Simulation summary

gaseous ZnI (name: zinc monoiodide) was studied in binary-encounter-Bethe (BEB) theory on Hartree-Fock orbitals with an ωB97M-V threshold (remark: not checked against measurements), where its 70 eV total electron ionisation (EI) cross-section equals 8.47 Å², its 100 eV total electron ionisation (EI) cross-section equals 7.81 Å², its 200 eV total electron ionisation (EI) cross-section equals 5.97 Å², its 500 eV total electron ionisation (EI) cross-section equals 3.59 Å² and its 1000 eV total electron ionisation (EI) cross-section equals 2.24 Å².
Within LAK, Li$_{2}$Pt in P6/mmm, hexagonal (at the r2SCAN equilibrium geometry) (remark: the lattice has imaginary phonons at 295 K in one or more functionals) is found to have a ρ₀λ product along a (constant mean free path approximation) of 28.2 ×10⁻¹⁶ Ω m², a ρ₀λ product along c (constant mean free path approximation) of 6.60 ×10⁻¹⁶ Ω m² and a ρ·λ (constant-MFP model, with ρ taken as 3/Tr σ) of 13.5 ×10⁻¹⁶ Ω m².
Ru self-diffusion along the (10-11)[1-210] symmetric tilt grain boundary in hcp Ru was studied in DFT (PBEsol) (remark: the same calculation in r2SCAN missed its lab check; may depend on the cell's width), where its migration energy of the Ru self-interstitial atom (SIA) in the [10$\bar{1}$$\bar{2}$] direction equals 1.14 eV.
the reaction 2 Ru(acac)3(g) + 12 SiH2Cl2(g) → Ru2Si3(s) + 9 SiCl2(g) + 9 C2H2(g) + 12 CO(g) + 21 H2(g) + 6 HCl(g) (acac: acetylacetonate) was studied in ωB97M-V with measured sublimation enthalpies and rev-vdW-DF2's formation energy of the solid (remark: this method missed its lab check), where its reaction enthalpy at 298 K equals 45.26 eV.
Nitrogen incorporated on the oxygen sublattice adjacent to an oxygen vacancy in rock-salt MgO (most stable configuration of each charge state) was studied in DFT (r2SCAN) (remark: the supercell may bias an open shell's anisotropy; not checked against measurements), where its min. slope of formation energy vs. (001) biaxial tensile strain across orientational variants of the defect, charge 0 equals -88 meV/%, its upper bound over defect orientations of the formation energy change per unit tensile biaxial strain in the (001) plane, defect charge 0 equals -68 meV/%, its strain derivative of the defect formation energy for uniaxial stress along [110] (tensile strain positive), charge state 0, minimum over defect orientations equals -42 meV/% and its strain derivative of the defect formation energy for uniaxial stress along [110] (tensile strain positive), charge state 0, maximum over defect orientations equals -24 meV/%.
Within LC-ωPBE-D3(BJ)/SMD//B3LYP-D4 with no outer waters and a literature proton hydration energy, the aqueous half-reaction [Cu(NH2OH)(H2O)5]²⁺ + e⁻ ⇌ [Cu(NH2OH)(H2O)3]⁺ + 2 H2O (ligand, in any protonation state: hydroxylamine) (remark: the same calculation in ωB97M-V/SMD missed its lab check; the method's mean absolute error on like measurements is 0.44 V) is found to have a standard reduction potential vs. SHE of 0.76 V.
An N atom (in C6H16NSi; bonded to 2 C and Si, and to Al of the surface) of reacted SiH3(NiPr2) (split into C6H16NSi (on Al and O) and H (on Al)) on bare alpha-Al$_{2}$O$_{3}$ (0001) (θ = 0.73 nm⁻²) was studied in r²SCAN ΔSCF on r²SCAN+rVV10 geometries (remark: its lab check passed, but had no case like this; other products may be lower), where its N 1s BE (vs. E$_{vac}$ of the adsorbate-free surface, one-point calibration to experiment) equals 404.56 eV.
The reaction C5H7O2* + H2 → Hacac + H* at a full inhibitor layer of acetylacetone (enol) (bound by Hacac + NH2* → C5H7O2* + NH3; 3.4 per nm²) on a-Si$_{3}$N$_{4}$ surface bearing 4.3 NH$_{2}$ groups and 4.3 NH groups per nm² (1.16 nm² supercell, gas pressure 10 Pa) was studied in transition-state theory on r²SCAN+rVV10 (remark: this method missed its lab check on layers' densities and losses; a higher saddle may lie on the way; its edge-sharing tetrahedra may be unusually reactive; one patch of a glass that a learned potential made; the loss may only thin the layer; the slab has a lower form), where its log10 of the net rate per site in s⁻¹ at 150 °C, ignoring competing reactions equals -21.0, its log10 of the net rate per site in s⁻¹ at 250 °C, ignoring competing reactions equals -16.5, its log10 of the net rate per site in s⁻¹ at 350 °C, ignoring competing reactions equals -13.4 and its log10 of the net rate per site in s⁻¹ at 450 °C, ignoring competing reactions equals -11.2.
HfI4 adsorbed on a full inhibitor layer of butanethiol (bound by BuSH → C4H9S* + ½ H2; 6.1 per nm²), less one molecule per cell, on clean Cu(111) surface (1.48 nm² supercell) was studied in rev-vdW-DF2//r²SCAN+rVV10 (remark: not checked against measurements), where its energy of molecular adsorption, with negative values meaning bound equals -0.56 eV.
HF adsorbed on AlN(0001) with OH on 3/4 of the top Al atoms and H$_{2}$O on the remaining 1/4 (coverage 1.00 per nm², reacted: split into F (unbound) and H (on O), 1 F-H bond opened) was studied in RPBE-D3//r²SCAN+rVV10 (remark: not checked against measurements; the slab has an unscreened polarization field; the surface is metastable, as it has a lower form; other products may be lower), where its reactive adsorption energy E$_{ads}$ vs. gas-phase adsorbate (more negative = stronger binding) equals -0.74 eV.
HCHO(ads) → HCO(ads) + H(ads) on Al-terminated γ-TiAl(110) was studied in r²SCAN+rVV10//rev-vdW-DF2 (remark: the same calculation in rev-vdW-DF2 missed its lab check; the slab's lower magnetic state isn't used), where its energy barrier for the surface reaction from the adsorbed initial state equals 0.81 eV and its apparent activation energy relative to the gas-phase reactant equals -1.46 eV.
conversion of the ring species cyclo[CH$_{2}$CH$_{2}$CH$_{2}$CH$_{2}$CH$_{2}$CH]* to cyclo[CH$_{2}$CH$_{2}$CH$_{2}$CH$_{2}$CHCH]* with release of H* onto Ni(111) was studied in optB88-vdW//rev-vdW-DF2 (remark: the same calculation in rev-vdW-DF2 missed its lab check), where its energy barrier for the surface reaction from the adsorbed initial state equals 0.54 eV.
the formation of 2 OH* from H$_{2}$O* and O* on the Rh(211) facet was studied in harmonic transition-state theory on optB88-vdW//rev-vdW-DF2 (remark: the same calculation in rev-vdW-DF2 missed its lab check on barriers; the barrier may be too low, as DFT didn't follow the whole path; a lower minimum lies just before the saddle), where its log₁₀(k$_{1}$/s⁻¹), forward step, per site with θ = 1 for each adsorbed reactant, T = 200 °C equals 11.6, its log₁₀(k$_{1}$/s⁻¹), forward step, per site with θ = 1 for each adsorbed reactant, T = 300 °C equals 11.5 and its log₁₀(k$_{1}$/s⁻¹), forward step, per site with θ = 1 for each adsorbed reactant, T = 400 °C equals 11.4.
Within DD-PBE0 on HSE06 geometries, a carbon vacancy in 4H-SiC (4H polytype, charge +1, spin 1/2, on the quasi-cubic site of C, about Cs symmetry, nucleus: Si with 3 C at 1.85 to 1.90 Å, with the most spin) is found to have a spin-up minus spin-down electron count in the atom's Voronoi cell of 0.184 electrons.
Within rev-vdW-DF2//r²SCAN+rVV10, the removal of one surface atom as InF3(g) on OH-terminated a-InGaZnO$_{4}$ with 6.9 HF/nm² adsorbed (rearranged structure) (1.16 nm² surface cell) (remark: not checked against measurements; a rebuilt layer, which a real surface needn't reach; an upper bound; one patch of a glass that a learned potential made) is found to have a lowest removal energy found among the sites, with any ligands supplied by the surface of 4.63 eV.
Within r²SCAN + defect scattering theory, Cl on Al's site in AuAl in P21/m (the 2e Al site whose nearest neighbor is Au at 2.61 Å, cell with β = 92°) (remark: not checked against measurements) is found to have an orientationally averaged specific residual resistivity (dilute limit) of 32.8 μΩ cm per at.%, an a-axis residual resistivity per atomic percent in the dilute limit of 49.1 μΩ cm per at.%, a Δρ$_{0}$,b/c in the dilute limit of 31.2 μΩ cm per at.% and a residual resistivity increase per at.% of defects along [001], dilute limit of 18.0 μΩ cm per at.%.